Calculated properties

| formula | space group | theory | remark | ΔE_mix vs. Ama2 RbAlS₂ and Ama2 RbAlSe₂ [meV atom⁻¹] |
|---|---|---|---|---|
| Rb2Al2Se3S | Pm | AM05 | doubtful: it includes the strain energy of another functional's geometry | -1.070 |